First-principles data

* SiGe (I-4m2), -1.6% biaxial strain in the (001) plane: DFT (PBEsol) lattice constant a 3.860 Å, lattice constant c 16.82 Å, density 4.004 g/cm³, mean distance to the nearest neighbour 2.375 Å, shortest distance from Si to its first shell of neighbours 2.355 Å, longest distance from Si to its first shell of neighbours 2.383 Å